Calculated properties

optB88-vdW//r2SCAN+rVV10 run on TiN(100) (clean surface), reaction MoO2Cl2 → MoO2Cl* + Cl* at a full inhibitor layer of HCOOH (bound by HCOOH → CHO2* + ½ H2; 5.6 per nm²), supercell area of 1.78 nm² (remark: not checked against measurements; other bonds change too; the inhibitors move aside, over an unknown barrier) finished: ΔE, separated reactants → adsorbed products = -0.04 eV
r2SCAN+rVV10 run on wurtzite AlN with Ca on 18.8% of the cation sites and compensating vacancies on 6.25% of the N sites, stress-free, one quasi-random Al39Ca9N45 cell finished: average Bader charge of Al = 2.48 e, average Bader charge of Ca = 1.42 e, average Bader charge of N = -2.44 e
RPBE//r2SCAN+rVV10 run on clean m-ZrO2(-111), etch step CH3F(g) → CH3 (on 1 O) + F (on 1 Zr) (CH3F breaking its C-F bond), cell area 1.33 nm² (remark: not checked against measurements) finished: barrier height measured from the adsorbed state = 1.65 eV, energy of the TS referenced to the separated reactants = 1.54 eV, reverse activation barrier, Ea,rev = 2.73 eV
r2SCAN run on Ga2O3 with an amorphous structure, Ga atom (bonded to 5 O; 2.79 Å from the defect) at interstitial H (charge +1; as a hydroxyl; nearest metals Ga at 2.5 Å, Ga at 2.7 Å, Ga at 2.8 Å, Ga at 2.8 Å and Ga at 2.8 Å) (remark: such values missed their lab check; a learned potential made the glass) finished: NQCC C_Q for Ga-71 = -15.4 MHz, electric field gradient asymmetry parameter = 0.23
r2SCAN run on indium gallium oxide (amorphous, 1 In per 1 Ga), O atom (bonded to 2 In and 1 Ga; 2.73 Å from the defect) at interstitial H (charge -1; as H on metal; nearest metals In at 1.9 Å, In at 2.0 Å, Ga at 2.6 Å, In at 2.9 Å and Ga at 3.4 Å) (remark: such values missed their lab check; a learned potential made the glass; usually not the lowest form at this charge; includes a lasting rearrangement of the glass) finished: ¹⁷O C_Q = 4.33 MHz, electric field gradient asymmetry parameter = 0.47
r2SCAN run on amorphous InGaZnO4 (cooled at 270 K/ps), O atom (bonded to 2 In and 1 Zn; 2.89 Å from the defect) at interstitial H (charge -1; as H on metal; nearest metals In at 1.8 Å, In at 2.8 Å, Zn at 3.1 Å, Ga at 3.1 Å and Zn at 3.3 Å) (remark: such values missed their lab check; a learned potential made the glass; usually not the lowest form at this charge) finished: ¹⁷O C_Q = 4.52 MHz, electric field gradient asymmetry parameter = 0.50
ωB97M-V//ωB97X-D3(BJ) run on gaseous HNEtMe, name: ethylmethylamine finished: positive-ion energy change on relaxing from the neutral's geometry = -0.68 eV
HSE06 (partly with r2SCAN force constants) + T-matrix and Boltzmann transport run on diamond cubic Si (Fd-3m), Cu interstitial, defect charge +1, concentration 1e20 cm⁻³, carrier-phonon scattering not included (remark: the same calculation in r2SCAN missed its lab check on dopants that give free carriers) finished: average inverse phonon lifetime due to defects at 1 THz = 0.26 ns⁻¹, average inverse phonon lifetime due to defects at 1.5 THz = 4.0 ns⁻¹, average inverse phonon lifetime due to defects at 2 THz = 390 ns⁻¹, average inverse phonon lifetime due to defects at 3 THz = 24 ns⁻¹, average inverse phonon lifetime due to defects at 4 THz = 58 ns⁻¹, average inverse phonon lifetime due to defects at 6 THz = 77 ns⁻¹
r2SCAN run on ZrO2 (polar orthorhombic Pca2₁) doped with Sb on 18.8% of the cation sublattice and charge-balanced by vacancies on 4.69% of O sites, fully relaxed (zero stress), one Zr26Sb6O61 SQS realization, single ferroelectric domain, Voigt axes 1 ∥ long lattice vector and 3 ∥ P counted from fluorite (remark: not checked against measurements) finished: effective thin-film piezoelectric constant d33,f, clamped in plane, along c = -3.28 pm/V
ωB97M-V/SMD//B3LYP-D4 run on the first transition state in the aqueous cleavage of the Si-O bond of SiF2-O in the ring SiF2O(SiH2O)4 (a cluster model of SiO2) by HF, 3 further explicit waters, etchant at 1 mol/L, associative path; at this point: Si-F forms and H transfer finished: Wiberg bond index of the Si–O bond to the leaving group = 0.74, central Si atomic charge (IAO) = 2.03 e, net atomic charge of the leaving O from IAO population analysis = -1.01 e, Wiberg bond index of the forming Si–F bond = 0.16
HSE06-D3(BJ)//r2SCAN+rVV10 run on amorphous SiO2 with 4.1 OH per nm², reaction O-[C3H9Si]* + InCp → O-In* + [C3H9Si]C5H5 (InCp = (cyclopentadienyl)indium) at a full inhibitor layer of (dimethylamino)trimethylsilane (bound by SiMe3(NMe2) + H* → SiC3H9* + C2H7N; 2.8 per nm²), 1.45 nm² cell (remark: not checked against measurements; one patch of a glass that a learned potential made; the slab has a lower form) finished: transition-state energy referenced to the reactants at infinite separation = 2.09 eV, barrier height measured from the adsorbed state = 2.57 eV, ΔE, separated reactants → adsorbed products = 0.62 eV, reaction energy to the fully separated products, referenced to the separated reactants = 1.23 eV
transition-state theory on r2SCAN+rVV10 run on amorphous-phase Al2SiO5, one H2 molecule (remark: not checked against measurements; a learned potential made the glass; uncertain by an order of magnitude or more; a real film may be far more permeable) finished: dilute-gas permeability at 25 °C (log10 of the value in mol/(m s Pa), median of 5 cells) = -37.0, dilute-gas permeability at 200 °C (log10 of the value in mol/(m s Pa), median of 5 cells) = -28.3, dilute-gas permeability at 400 °C (log10 of the value in mol/(m s Pa), median of 5 cells) = -23.8, dilute-gas permeability at 900 °C (log10 of the value in mol/(m s Pa), median of 5 cells) = -19.2
B3LYP-D4/C-PCM run on fourth transition state in the aqueous cleavage of the Si-N bond of Si(NH2)2(OH)-NHSiH3 (a cluster model of silicon nitride) by water (helped by HF), 3 further explicit waters, etchant at 1 mol/L, associative path; at this point: Si-N breaks finished: Si–N distance to the leaving group = 2.760 Å, absolute value of the imaginary frequency = 35 cm^-1
HSE06 run on free-standing monolayer 2H-WS2 with N replacing S next to a vacancy of S in the opposite S plane (remark: not checked against measurements) finished: Eb (> 0 is attractive) for neutral defects = 0.53 eV
ωB97M-V//r2SCAN+rVV10 run on otherwise hydrogen-terminated Si(001) 2x1 surface, reaction SiH3Cl(g) → SiH2Cl* + H* (dissociative adsorption) at the two atoms of one dimer (bare Ge and bare Ge), surface supercell of 2.36 nm² (remark: r2SCAN+rVV10 missed its lab check on barriers) finished: ΔE‡ (from the adsorbed state) = 0.52 eV, apparent barrier referenced to separated reactants = 0.10 eV, barrier for the reverse reaction = 2.09 eV, overall kinetic barrier (largest cumulative energy climb between any state and a later one) = 0.52 eV
PBEsol + Kubo-Greenwood run on TaSi2 (P6222), randomly placed Ta vacancies, 17% of Ta sites, equivalent to 5.8 per 100 total lattice sites, no thermal vibrations, isotropic average (remark: not checked against measurements) finished: residual electrical resistivity = 181 uOhm cm, residual electrical resistivity normalized by defect concentration = 31 μΩ cm per % of sites
r2SCAN+rVV10 run on clean (0001) surface of ruthenium, iodoethane adsorbed, supercell area of 1.01 nm² finished: minimum I(molecule)–Ru(surface) distance = 2.68 Å, relative lengthening of the molecule's most elongated C-I bond upon adsorption = 4 %, Bader charge of the adsorbate = 0.11 e
HSE06 run on wurtzite AlN (P63mc), Ti interstitial (remark: a lower state may be missing; this method missed its lab check) finished: upper limit of the stable charge-state range = 4 e, lowest stable net charge = 0.00 e
ωB97M-V//ωB97X-D3(BJ) run on gaseous Ir(CO)(PF3)⁻, anion of: carbonyl(trifluorophosphine)iridium finished: lowest-energy spin multiplicity = 1
transition-state theory on rev-vdW-DF2//r2SCAN+rVV10 run on amorphous Al2O3 with 7.2 OH per nm², reaction [C4H9O3P]H* + Hf(NMe2)4 → [C4H9O3P]Hf(NMe2)3* + HNMe2 (Hf(NMe2)4 = tetrakis(dimethylamido)hafnium) at a full inhibitor layer of butylphosphonic acid (bound by BuPO3H2 + OH* → PC4H10O3* + H2O; 5.4 per nm²), 1.11 nm² cell, gas at 10 Pa (remark: not checked against measurements; a chelated product may be lower; a product has no bond to the surface, and might desorb; from a constrained structure, not a true saddle; one patch of a glass that a learned potential made; other bonds change too; the reference layer relaxed to a lower form; the slab has a lower form; the top may be a constrained point on the way into the layer; with estimated vibrations) finished: log10 of the site-normalised net rate (s⁻¹) at 150 °C, parallel reactions not considered = -12.8, log10 of the site-normalised net rate (s⁻¹) at 250 °C, parallel reactions not considered = -11.4, log10 of the site-normalised net rate (s⁻¹) at 350 °C, parallel reactions not considered = -10.4
RPBE run on Al diffusion within the Σ5 symmetric tilt grain boundary with (210) boundary plane and [001] tilt axis in fcc Cu (remark: the same calculation in r2SCAN missed its lab check) finished: activation energy for migration of the Al–vacancy pair on Cu sites along [001] = 0.35 eV, activation energy for migration of the Al–vacancy pair on Cu sites along [1-20] = 0.35 eV, Al interstitial(cy) migration barrier along [001] = 0.56 eV, Al interstitial(cy) migration barrier along [1-20] = 0.78 eV
r2SCAN+rVV10 run on (0001)-oriented wurtzite GaN between short-circuited tantalum-terminated TaN(111) electrodes, single-domain film of 8 cation layers, rocksalt TaN strained to the film lattice (remark: not checked against measurements) finished: mean out-of-plane polar cation–anion off-centring in the bulk material = 0.64 Å
r2SCAN on r2SCAN+rVV10 geometries run on a-Si3N4 surface at coverages of 4.3 nm⁻² for NH2 and 4.3 nm⁻² for NH, Ru atom (bonded to 4 O, and to N of the surface) of intact adsorbed RuO4, at a coverage of 0.86/nm² (remark: one small patch, and a learned potential made the glass; the surface is metastable, as it has a lower form; a bond of the surface opens) finished: ground-state partial charge on Ru from Bader analysis = 1.84 e, spin magnetic moment localised on the ruthenium site in the ground state (GS) = 0.14 Bohr magnetons
r2SCAN run on polar orthorhombic (Pca21) ZrO2 with Ce on 6.25% of the cation sites, clamped to the polar phase's (001) plane at -3% biaxial strain, in its own lowest orientation, one quasi-random Zr30Ce2O64 cell (remark: not checked against measurements) finished: shortest lattice parameter of the pseudocubic cell = 4.946 Å, pseudocubic lattice parameter bpc, with apc ≤ bpc ≤ cpc = 5.146 Å, longest pseudocubic lattice parameter = 5.364 Å
a collision-limit estimate on PBE0-D3(BJ) run on gas-phase reaction Mn(OAc)2 → Mn(OAc) + OAc (remark: not checked against measurements; the functionals disagree widely) finished: log10 of the upper limit to the high-pressure-limit rate constant (s⁻¹) at 200 °C = -29.4, log10 of the upper limit to the high-pressure-limit rate constant (s⁻¹) at 300 °C = -20.8, log10 of the upper limit to the high-pressure-limit rate constant (s⁻¹) at 400 °C = -14.7
r2SCAN run on monoclinic HfO2 (P21/c), W on Hf's site, in its lowest form at each charge (remark: not checked against measurements) finished: ΔV_rel (q = +1, EF = EV) = -4.6 Å3, charge-state +1 relaxation volume, Fermi level pinned to the conduction band edge = -3.7 Å3
PBE0-D3(BJ)//ωB97X-D3(BJ) run on pre-reaction complex of the gas-phase protolysis MoCl5 + (CH3)3CNH2 → Mo((CH3)3CNH)Cl4 + HCl, multiplicity: doublet (remark: not checked against measurements) finished: relative enthalpy at 298 K (vs. separated reactants) = -114.5 kJ/mol
r2SCAN run on amorphous multicomponent oxide with In, Ga and Zn cations in a mole ratio of 2:1:1, O atom (bonded to 3 In and 1 Ga; 3.51 Å from the defect) at interstitial H (charge -1; as a hydroxyl; nearest metals Ga at 2.5 Å, Ga at 2.6 Å, In at 2.8 Å, Ga at 3.1 Å and Ga at 3.1 Å) (remark: not checked against measurements; a learned potential made the glass; it may ionize in a larger cell; metals trap two of the electrons, and in HSE06 such forms are almost never as stable as charge +1; includes a lasting rearrangement of the glass; without the cell's charged background, about 0.2 eV higher per unit of positive charge; with the core hole its sign may differ) finished: ΔEB(O 1s, initial state) with respect to the pristine-film O average = 0.19 eV, change in the atom's initial-state O 1s binding energy on introducing the defect = -0.27 eV
B2GP-PLYP-D3(BJ)//ωB97X-D3(BJ) run on gas-phase CClBr2 fragmenting into CBr2 and atomic chlorine (remark: not checked against measurements) finished: D_0 = 2.98 eV
r2SCAN with HSE06 band edges + a polaron self-interaction correction run on beta-SiC, Si-site Sc (remark: such peaks were too low in GaN; this method missed its lab check on levels) finished: PL peak position for radiative electron capture by the 0 charge state = 1.16 eV
PBE0-D3(BJ) on r2SCAN+rVV10 geometries run on amorphous-phase ZrSiO4, reaction Si-O + H2O → Si-OH + H-O of one molecule with one Si-O bond, at one 1.67 Å bond chosen for a low-energy saddle point, where the Si under attack has 4 O neighbours and the leaving O has 1 Si and 2 Zr, its other bonds lying at 98° and 105° to this one (remark: a learned potential made the glass) finished: computed electronic gap of the cell at k = 0 before the gas molecule enters = 6.26 eV, computed supercell band gap at Γ with the unreacted molecule nearby = 6.10 eV, computed band gap Eg at Γ for the transition structure = 6.09 eV, computed Eg(Γ) of the product cell = 6.20 eV
rev-vdW-DF2 run on adlayer of NiCp on Ni/Si-terminated NiSi(010) (axes b < a < c), A = 1.16 nm² finished: φ (coverage 0.9 nm⁻²) = 4.25 eV, mean atoms-in-molecules (Bader) net charge per adsorbate at 0.9 per square nanometre = -0.87 e, φ (coverage 1.7 nm⁻²) = 4.10 eV, mean atoms-in-molecules (Bader) net charge per adsorbate at 1.7 per square nanometre = -0.62 e, φ (coverage 2.6 nm⁻²) = 4.03 eV, mean atoms-in-molecules (Bader) net charge per adsorbate at 2.6 per square nanometre = -0.54 e